{"compound": "HfNaNbO6Sr", "space_group": "No. 216", "method": "HSE06+BSE", "binding energy of the first direct exciton [eV]": 0.682, "refractive index n at 589 nm with electron-hole interaction": 2.200}
{"compound": "CoPt2Ni8", "space_group": "C2/m", "system": "-0.5% biaxial strain in the (010) plane", "method": "PBEsol", "unit cell dimension a [Å]": 12.74, "unit cell dimension b [Å]": 3.604, "c-axis length [Å]": 5.636, "mass density [g cm⁻³]": 12.27, "mean nearest-neighbour (NN) spacing [Å]": 2.429, "minimum first-shell coordination distance d_min of Co [Å]": 2.426}